DFT results

r²SCAN predicts that Er5Ni2Te2 [Cmcm, No. 63] (remark: metallic, and in good metals electrons carry most of the heat) has a bulk over shear modulus of 2.03, a longitudinal sound speed of 3.40 km/s, a transverse sound speed of 1.85 km/s, a mean sound speed of 2.07 km/s, a Debye temperature of 213 K and a minimum lattice thermal conductivity of 0.47 W/(m K). r²SCAN predicts that FeNiSi2Zr [I-4m2, No. 119] (remark: metallic, and in good metals electrons carry most of the heat) has a bulk over shear modulus of 1.69, a longitudinal sound speed of 6.86 km/s, a transverse sound speed of 3.94 km/s, a mean sound speed of 4.38 km/s, a Debye temperature of 545 K and a minimum lattice thermal conductivity of 1.4 W/(m K). r²SCAN gives Ga2Mg9Sr [I4_1/amd, No. 141] (remark: metallic, and in good metals electrons carry most of the heat) a bulk over shear modulus of 1.76, a longitudinal sound speed of 5.13 km/s, a transverse sound speed of 2.91 km/s, a mean sound speed of 3.24 km/s, a Debye temperature of 338 K and a minimum lattice thermal conductivity of 0.75 W/(m K). r²SCAN gives Fe4Sn6Sr [Fmm2, No. 42] (remark: metallic, and in good metals electrons carry most of the heat) a bulk over shear modulus of 1.97, a longitudinal sound speed of 3.94 km/s, a transverse sound speed of 2.17 km/s, a mean sound speed of 2.42 km/s, a Debye temperature of 259 K and a minimum lattice thermal conductivity of 0.60 W/(m K). r²SCAN gives F12GeTe2 [Pnnm, No. 58] a bulk over shear modulus of 3.83, a longitudinal sound speed of 2.74 km/s, a transverse sound speed of 1.21 km/s, a mean sound speed of 1.36 km/s, a Debye temperature of 160 K and a minimum lattice thermal conductivity of 0.45 W/(m K). r²SCAN+rVV10 predicts that ordered Hf0.75Ti0.25Se2 [R-3m, No. 166] has a bulk over shear modulus of 1.86, a longitudinal sound speed of 2.96 km/s, a transverse sound speed of 1.66 km/s, a mean sound speed of 1.85 km/s, a Debye temperature of 188 K and a minimum lattice thermal conductivity of 0.41 W/(m K). r²SCAN gives pyrochlore Gd2O7Ru2 a bulk over shear modulus of 2.24, a longitudinal sound speed of 6.49 km/s, a transverse sound speed of 3.43 km/s, a mean sound speed of 3.84 km/s, a Debye temperature of 497 K and a minimum lattice thermal conductivity of 1.4 W/(m K). r²SCAN predicts that AsN2U2 [P-3m1, No. 164] (remark: metallic, and in good metals electrons carry most of the heat) has a bulk over shear modulus of 1.69, a longitudinal sound speed of 4.63 km/s, a transverse sound speed of 2.66 km/s, a mean sound speed of 2.96 km/s, a Debye temperature of 340 K and a minimum lattice thermal conductivity of 0.83 W/(m K). r²SCAN gives TmFe2Si2 [I4/mmm] (remark: metallic, and in good metals electrons carry most of the heat) a bulk over shear modulus of 1.88, a longitudinal sound speed of 5.58 km/s, a transverse sound speed of 3.11 km/s, a mean sound speed of 3.46 km/s, a Debye temperature of 417 K and a minimum lattice thermal conductivity of 1.1 W/(m K). r²SCAN predicts that Al2Ni3Ti [P-3m1, No. 164] (remark: metallic, and in good metals electrons carry most of the heat) has a bulk over shear modulus of 2.28, a longitudinal sound speed of 6.72 km/s, a transverse sound speed of 3.53 km/s, a mean sound speed of 3.95 km/s, a Debye temperature of 510 K and a minimum lattice thermal conductivity of 1.4 W/(m K). r²SCAN gives Pd8Al17Si4 [I41/a] (remark: metallic, and in good metals electrons carry most of the heat) a bulk over shear modulus of 2.77, a longitudinal sound speed of 5.86 km/s, a transverse sound speed of 2.89 km/s, a mean sound speed of 3.25 km/s, a Debye temperature of 389 K and a minimum lattice thermal conductivity of 1.1 W/(m K). r²SCAN gives NiPd3 [P4/mmm, No. 123] (remark: metallic, and in good metals electrons carry most of the heat) a bulk over shear modulus of 2.68, a longitudinal sound speed of 4.99 km/s, a transverse sound speed of 2.49 km/s, a mean sound speed of 2.79 km/s, a Debye temperature of 346 K and a minimum lattice thermal conductivity of 0.96 W/(m K).